When tetragonal silver magnesium aluminum telluride AgMg2AlTe4 in I-42m, tetragonal is calculated with r²SCAN+rVV10, the in-plane (ab) hole effective mass is 1.0 m0 and the hole effective mass along the c axis is 0.84 m0. When CsZnCrSe3 in P21/m is calculated with r²SCAN+rVV10, the hull distance is 36 meV per atom, the crystal binding energy relative to isolated atoms is 3.41 eV atom⁻¹ and the mass per unit volume is 5.07 g/cm^3. We ran DFT-r2SCAN on tetragonal CeEuOS2 in P4/nmm, tetragonal and found that its electric field gradient (EFG) Vzz at europium nuclei is 8.93 ×10²¹ V/m², its EFG asymmetry parameter η at the Eu site is 0.00, its magnitude of CQ(Eu) is 195 MHz, its frequency of the uppermost Eu NQR line is 58.5 MHz, its electric field gradient (EFG) Vzz at oxygen nuclei is 0.21 ×10²¹ V/m² and its EFG asymmetry parameter η at the O site is 0.00. We ran DFT-r2SCAN on orthorhombic sodium yttrium silver sulfide NaY2AgS4 in Imma, orthorhombic and found that its conduction-band effective mass is 0.66 m0. We ran DFT-r2SCAN on MoCrIr6 in P4/mmm and found that its Mo 4d contribution to N(EF) in states per eV per Mo atom is 0.45, its Cr 3d contribution to N(EF) in states per eV per Cr atom is 0.95 and its Ir 5d contribution to N(EF) in states per eV per Ir atom is 0.49. When monoclinic Tl2B2Se7 in C2/c, monoclinic is calculated with DFT-HSE06, the calculated minimum direct band gap is 2.10 eV, the calculated band gap with SOC is 1.98 eV and the calculated minimum direct band gap with spin-orbit coupling is 2.04 eV. When Sc6NiGe2 in P-62m is calculated with DFT-r2SCAN, the modulus of rigidity (G) is 36.4 GPa, the elastic modulus (E) is 95.5 GPa, the Poisson coefficient is 0.31, the mass per unit volume is 4.35 g/cm^3, the bulk modulus under hydrostatic loading is 83.2 GPa and the universal anisotropy is 2.0. We ran DFT-r2SCAN on hexagonal Laves phase ZrAl2 and found that its real part of the dielectric constant at a wavelength of 633 nm is 4.7 and its imaginary part of the dielectric function at 633 nm is 24. When cubic intermetallic Pr4MgCo in F-43m, cubic is calculated with DFT-r2SCAN (remark: metallic, and in good metals electrons carry most of the heat), the ratio of bulk modulus to shear modulus is 2.31, the longitudinal acoustic velocity is 3.15 km s⁻¹, the transverse wave speed cT is 1.65 km s⁻¹, the average sound velocity is 1.85 km s⁻¹, the TD is 178 K and the minimal lattice thermal conductivity (k_min) is 0.38 W/m-K. We ran DFT-r2SCAN on tetragonal scandium silver antimonide ScAg2Sb in P4/mmm, tetragonal and found that its CIELAB lightness is 77, its redness (a*) is 2, its b* coordinate in CIELAB colour space is 4 and its chroma in the CIE L*a*b* colour space is 5. When AlB2-type YbSi2 is calculated with DFT-r2SCAN, the Yb 5d contribution to N(EF) in states per eV per Yb atom is 0.28, the Yb 4f contribution to N(EF) in states per eV per Yb atom is 0.38 and the Si 3p contribution to N(EF) in states per eV per Si atom is 0.16. When La2Ni3PdGa4 in P-4m2 is calculated with DFT-r2SCAN, the shortest Ni–Ga distance is 2.40 Å, the shortest Pd–Ga distance is 2.49 Å and the shortest La–Ga distance is 3.23 Å. When orthorhombic intermetallic Ba2Pd2Sn in Fdd2, orthorhombic is calculated with DFT-r2SCAN, the mean Bader atomic volume of barium is 28.2 Å^3, the mean Bader atomic volume of palladium is 27.2 Å^3 and the mean Bader atomic volume of tin is 31.8 Å^3. We ran DFT-r2SCAN on rhombohedral titanium vanadium sulfide Ti3VS6 in R-3, rhombohedral and found that its maximum ρλ over the transport axes is 107 ×10⁻¹⁶ Ω m². We ran DFT-r2SCAN on Ba2SrGa2O6 in I4/mmm and found that its modulus of rigidity (G) is 54.1 GPa, its elastic modulus (E) is 140 GPa, its Poisson coefficient is 0.29, its mass per unit volume is 6.14 g/cm^3, its bulk modulus under hydrostatic loading is 111 GPa and its universal anisotropy is 1.6. We ran DFT-r2SCAN on tetragonal intermetallic BaMg2CoGa in P4/mmm, tetragonal and found that its volume scaling exponent of the magnetic moment is 2.30 and its bulk modulus under hydrostatic loading is 44.5 GPa. When LaMnSi in P4/nmm is calculated with DFT-r2SCAN, the bare intraband plasma frequency ħω_p is 1.31 eV, the lowest of the three principal unscreened plasma energies is 1.09 eV, the lowest plasmon energy ħω_pl is 14.04 eV, the solar-weighted absorptance of an optically thick sample is 51 %, the visible light transmission (VLT) through a 10 nm film is 25 % and the hyperbolic spectral bandwidth Δ(ħω) is 0.00 eV. We ran DFT-r2SCAN on orthorhombic intermetallic CrFe3Al2 in Cmmm, orthorhombic and found that its modulus of rigidity (G) is 77.3 GPa, its elastic modulus (E) is 195 GPa, its Poisson coefficient is 0.26, its mass per unit volume is 6.25 g/cm^3, its bulk modulus under hydrostatic loading is 138 GPa and its universal anisotropy is 1.0. We ran r²SCAN+rVV10 on orthorhombic RbSO2Br in Pmmn, orthorhombic and found that its C44 is 5.9 GPa, its C55 is 1.2 GPa and its C66 is 6.0 GPa. We ran DFT-r2SCAN on monoclinic intermetallic Ti2Pd3Au4 in C2/m, monoclinic and found that its mean atomic volume is 16.0 Å^3/atom. When monoclinic LiAgP2S6 in C2/c, monoclinic is calculated with DFT-r2SCAN, the conduction-band effective mass is 1.50 m0. When tetragonal intermetallic ScHf2Zr5 in I4/mmm, tetragonal is calculated with DFT-r2SCAN, the CIELAB lightness is 79, the redness (a*) is 2, the b* coordinate in CIELAB colour space is 6 and the chroma in the CIE L*a*b* colour space is 6. When monoclinic Pu2Tc2Ge2C in C2/m, monoclinic is calculated with DFT-r2SCAN, the magnitude of the Pu spin magnetic moment with spin-orbit coupling is 4.39 μ_B. When monoclinic intermetallic Ca2Pd2Zn3 in C2/m, monoclinic is calculated with DFT-r2SCAN, the bare intraband plasma frequency ħω_p is 4.99 eV, the lowest of the three principal unscreened plasma energies is 4.15 eV, the lowest plasmon energy ħω_pl is 7.40 eV, the localised surface plasmon Q factor (−ε1/ε2) for 633 nm light is 1.5, the solar-weighted absorptance of an optically thick sample is 30 % and the visible light transmission (VLT) through a 10 nm film is 47 %.